Calculated properties

[LDA] TeSe5 (P2, No. 3) (remark: doubtful: it includes the strain energy of another functional's geometry): energy relative to the C2 order with 33% unlike pairs = -6.895 meV/atom